Calculated properties

r2SCAN gives tetragonal Rb2ZnCl2Br2 (space group I4/mmm) (remark: doubtful) a hole effective mass mh* harmonically averaged over directions of 1.975 m₀.
r²SCAN-L gives triclinic Ge3Se4O2 (space group P1) an average volume per atom of 23 Å³ per atom.